Simulation summary

We ran r2SCAN+rVV10 on the etch step (*Ge)(*GeH)Ge(OH)2 + HF(g) → (*Ge)GeF(OH)2 + *GeH2 (HF breaking the Ge-Ge chain bond; once the site has reacted with 1 H2O) on Ge(110) with a monolayer of H (one on each outermost Ge atom) (1.36 nm² supercell) and found that its Ge-F distance at the transition state (a bond that the reaction forms) is 2.07 Å, its Ge-H distance at the transition state (a bond that the reaction forms) is 1.81 Å, its F-H distance at the transition state (a bond that the reaction breaks) is 1.16 Å, its Ge-Ge distance at the transition state (a bond that the reaction breaks) is 3.11 Å and its lower bound on the transition state's imaginary frequency is 647 cm-1.